Compound	Symmetry	Functional	Relative energy vs. Pna21 ordering [meV per atom]
monoclinic zinc tin nitride (ZnSnN2)	Pm	PBE	89.71